{"compound": "bare Al(111)", "system": "surface Al atom (bonded to 6 Al, and to F of the adsorbate; 0.3 Å above the adsorbate-free surface's top heavy atom) beside reacted SF6 (split into F3S (with no bond to the surface) and 3 × F (on Al)), coverage 0.91 per nm²", "method": "RPBE ΔSCF on r2SCAN+rVV10 geometries", "remark": "its lab check passed, but had no case like this; other products may be lower", "core-level Al 2p3/2 binding energy (from the Fermi level, calibrated to one measured line) [eV]": 72.93, "core-level Al 2p3/2 binding-energy shift (relative to the substrate's own line) [eV]": 0.28}
{"compound": "wurtzite GaN", "space_group": "P63mc", "system": "Mn on Ga's site next to interstitial Li, charge 0, spin 5/2, about Cs symmetry, nucleus: Li with 3 N at 1.94 to 1.99 Å, 1 Mn at 2.31 Å and 5 Ga at 2.33 to 2.45 Å, part of the defect, 2.31 Å from the atom with the most spin", "method": "HSE06 hybrid DFT", "isotropic ⁷Li hyperfine coupling a [MHz]": 2.47, "axial ⁷Li hyperfine coupling b (A∥ = a + 2b) [MHz]": 2.38, "quadrupole coupling eQVzz/h of ⁷Li [MHz]": -0.14, "net spin on the atom (in its Voronoi cell) [electrons]": 0.037, "net s spin on the atom (in its PAW sphere) [electrons]": 0.001, "net p spin on the atom (in its PAW sphere) [electrons]": 0.003}
{"compound": "tetragonal MoSi₂", "space_group": "I4/mmm", "system": "Nb on the Mo site (Nb(Mo))", "method": "RPBE on r2SCAN geometries", "remark": "not checked against measurements; may not be converged with the cell's size", "solution energy (against bulk Nb and bulk Mo) [eV]": 0.11}
{"compound": "amorphous 1:3:2 indium-gallium-zinc oxide", "system": "O atom (bonded to 1 In and 2 Zn; 2.68 Å from the defect) at interstitial H (charge -1; as H on metal; nearest metals Zn at 1.8 Å, In at 2.0 Å, Zn at 2.6 Å, Ga at 2.8 Å and Ga at 2.9 Å)", "method": "r2SCAN meta-GGA", "remark": "not checked against measurements; a learned potential made the glass; usually not the lowest form at this charge; without the cell's charged background, about 0.2 eV higher per unit of positive charge; with the core hole its sign may differ", "initial-state O 1s binding-energy shift (relative to its element's mean in the defect-free film) [eV]": -0.28, "initial-state O 1s binding-energy shift (relative to the same atom without the defect) [eV]": -0.37}
{"compound": "dangling bond on an N atom bonded to three Ga, near the HfO₂–GaN(0001) interface", "system": "1.2 Å into the GaN from interface 2, the N face, (000-1), of GaN against HfO2, total charge 0, reaction: N-H → bare N + H on a nearby anion", "method": "RPBE", "remark": "one path at one site in one model; not checked against measurements", "forward barrier [eV]": 1.66, "reverse barrier [eV]": 0.27, "reaction energy (final less initial state) [eV]": 1.40}
{"compound": "gaseous Si(OH)3(OMe)", "system": "name: trihydroxy(methoxy)silane", "method": "binary-encounter-Bethe (BEB) theory on G0W0 levels//ωB97X-D3(BJ)", "remark": "not checked against measurements", "total electron-impact ionization cross section at 12 eV [Å²]": 0.0543, "total electron-impact ionization cross section at 15 eV [Å²]": 0.935, "total electron-impact ionization cross section at 20 eV [Å²]": 3.39, "total electron-impact ionization cross section at 30 eV [Å²]": 7.53, "total electron-impact ionization cross section at 50 eV [Å²]": 11.5, "total electron-impact ionization cross section at 70 eV [Å²]": 12.8}
{"compound": "t-Hf₀.₅Zr₀.₅O₂ (101) slab in vacuum (P42/nmc, 6 cation layers)", "system": "indexed on a 3.6 × 3.6 × 5.2 Å cell, Hf and Zr in alternate planes, bare, 2 Sc for Hf and 1 O vacancy per 45 Å² cell, dopants in the second cation layer", "method": "r2SCAN on r2SCAN+rVV10 geometries", "remark": "the same calculation in r2SCAN+rVV10 missed its lab check; the doped film is only metastable; the doped film is only metastable with the dopants in the middle; includes a rearrangement of a face with the dopants in the middle", "segregation energy from the film's middle (negative if favorable) [eV per Sc]": -0.498}
{"compound": "Si(100)-(2×1), with one H on each dimer atom", "system": "one impact of a neutral 25 eV Ne atom, incident along the normal, on a line that passes 1.92 Å from Si 1.2 Å below the top and 0.14 Å from Si 2.5 Å below the top, slab at 0 K, depths below the host's highest atom, negative above it", "method": "r2SCAN molecular dynamics", "remark": "one trajectory, not a mean", "distance from the projectile to its nearest atom (at 27.1 fs) [Å]": 1.22, "distance from the projectile to its nearest atom (at 35.1 fs) [Å]": 1.87, "distance from the projectile to its nearest atom (at 69.8 fs) [Å]": 2.83, "distance from the projectile to its nearest atom (at 105 fs) [Å]": 2.49, "distance from the projectile to its nearest atom (at 140.2 fs) [Å]": 2.59, "distance from the projectile to its nearest atom (at 175.4 fs) [Å]": 3.14}
{"compound": "perovskite-phase CaTiO₃ with 1 zinc and 2 tantalum co-substituted for titanium in every 8 formula units", "system": "most stable configuration found, fully relaxed cell, P1 symmetry", "method": "r2SCAN+rVV10", "remark": "not checked against measurements", "mean bond length of Ca [Å]": 2.451, "shortest bond of Ca [Å]": 2.268, "effective coordination number of Ca": 7.3, "largest displacement of Ca from its ideal site [Å]": 0.33, "mean bond length of Ti [Å]": 1.956, "shortest bond of Ti [Å]": 1.844}
{"compound": "reaction Ti(N(CH3)2)2Cl2* → Ti(CH3NCH2)(N(CH3)2)Cl2* + H* on Al-terminated Al3Ti(110) precovered with 17.1 Al per nm²", "system": "1.4 nm² surface supercell", "method": "rev-vdW-DF2", "remark": "this method missed its lab check on clean surfaces' barriers", "activation barrier from the adsorbed reactant [eV]": 1.23, "energy of the transition state relative to the gas-phase reactant [eV]": 0.41}
{"compound": "bare Ir(100) following bromine adsorption, 0.9 × 10¹⁴ cm⁻² Br added", "system": "surface unit cell of 1.18 nm²", "method": "RPBE//r2SCAN+rVV10", "remark": "r2SCAN+rVV10 missed its lab check on level shifts", "work function [eV]": 5.10, "change in work function from the unmodified surface [eV]": -0.30}
{"compound": "CH₃OH on the (110) surface of molybdenum precovered with 2.9 (CH₃)₃CN species per nm²", "system": "1.75 nm² surface supercell", "method": "RPBE//rev-vdW-DF2", "remark": "the same calculation in rev-vdW-DF2 missed its lab check on clean surfaces; the clean surface's cell may differ in width", "change in adsorption energy from the clean surface (positive if weaker) [eV]": 0.75}
{"compound": "silicon at the coincidence-lattice interface between the (111) face of Rh and the (0001) face of Ti", "system": "one solute per 1.00 nm² of interface, lattice-matched at 16:13 surface cells with a 13.9° twist, mismatch strain of 1.6% and 1.6% taken up by Ti", "method": "r2SCAN meta-GGA", "remark": "not checked against measurements; an idealized interface, with no sites tried inside the Ti; a lower structure may exist; the conductor would break within itself first", "free-surface segregation energy from a substitutional site in bulk Rh (negative if bound) (solute on the Ti fracture surface) [eV]": 1.20}
{"compound": "H interstitial near the Si₃N₄–Si(111) interface", "system": "a-Si₃N₄ at 0.6 Å from interface 1, q = +1 with 1 bonded N, q = -1 with 1 bonded Si, Fermi level at EV(Si), against gas-phase H₂ molecules", "method": "HSE06 hybrid DFT", "remark": "one site in one model; not checked against measurements", "formation energy (charge -1) [eV]": 1.85}
{"compound": "amorphous SiO2 with 4.1 F per nm²", "system": "etch step (*O)2SiF2 + F(g) → (*O)SiF3 + *O• (F• breaking the Si-O back bond, from the Si side), at a site where one Si atom starts bonded to F at 1.56, F at 1.58, O at 1.60, O at 1.61 Å, 1.45 nm² cell", "method": "r2SCAN+rVV10", "remark": "not checked against measurements; one patch of a glass that a learned potential made; one site of one small amorphous model; the surface is metastable, as it has a lower form", "adsorption energy before reaction (negative if bound) [eV]": -0.43, "reaction energy (from the separated reactants to the product) [eV]": -0.58, "reaction energy (from the separated reactants to the product, at the best site found) [eV]": -0.86}
{"compound": "AlN, layered hexagonal, buckling suppressed by constraint, cation-site dopants Zn (8.33%) and Zr (8.33%)", "system": "in-plane lattice fixed to that of wurtzite (0001) at +3% biaxial strain, one Al₄₀Zn₄Zr₄N₄₈ special quasirandom structure", "method": "r2SCAN+rVV10", "mean Bader charge of Al [e]": 2.52, "mean Bader charge of Zn [e]": 1.14, "mean Bader charge of Zr [e]": 2.31, "mean Bader charge of N [e]": -2.39}